Formula; Space group; Case; Functional; E_vac − E_VBM [eV]
ordered Hf0.5Ti0.5O2; #5; (100)-oriented surface, 7.3 Å slab; PBE; 7.69
NbWO4; P-421m; (100) surface, 9.9 Å film; r2SCAN; 5.21